PBE run on rhombohedral NaLiBi2O6 in R3, at the lattice parameters of NaLiNb2O6 finished: mean distance to the nearest neighbour = 2.069 Å, mean distance from the Bi site to its first shell of neighbours = 2.093 Å
LDA run on hexagonal NbMoS4 in P-6m2, +1.5% uniaxial strain parallel to [11-20] finished: density of states within about 0.2 eV of the Fermi level = 0.438 states/eV per atom